With r²SCAN+rVV10 with HSE06 band edges, we obtain for substitutional W on the Zn site in ZnTe (zinc telluride) (dopant-favourable growth limit, (Δμ_W, Δμ_Zn) = (0, -0.9) eV with respect to the elements) (remark: not checked against measurements) an energy of formation for net charge +3 with the electron chemical potential at the VBM of 2.55 eV, an energy of formation for net charge +2 with the electron chemical potential at the VBM of 2.00 eV, an energy of formation for net charge +1 with the electron chemical potential at the VBM of 2.63 eV, an energy of formation for net charge 0 with the electron chemical potential at the VBM of 3.90 eV, an energy of formation for net charge -1 with the electron chemical potential at the VBM of 5.76 eV and an energy of formation for net charge -2 with the electron chemical potential at the VBM of 8.06 eV.